crystal & case & theory & remark & electrostatic potential jump at a sheet hole density of 10×10¹³ cm⁻² [mV] & electrostatic potential jump at a sheet hole density of 3×10¹³ cm⁻² [mV] & electrostatic potential jump at a sheet hole density of 1×10¹³ cm⁻² [mV] & Δφ at zero carrier concentration [mV] & electrostatic potential difference across the stack at an electron concentration of 1×10¹³ cm⁻² [mV] & electrostatic potential difference across the stack at an electron concentration of 3×10¹³ cm⁻² [mV] \\
\hline
CuInP2S6-type monolayer of CuInP2Se6 in its polar form & the polar form is taken with its dipole pointing up, doped by two symmetric gates, carriers at 300 K, atoms held fixed, steps are vacuum above minus below, each extrapolated to the plane midway between the outermost atoms & r2SCAN+rVV10 & not checked against measurements & 412.6 & 407.3 & 390.0 & 374.1 & 364.9 & 348.7 \\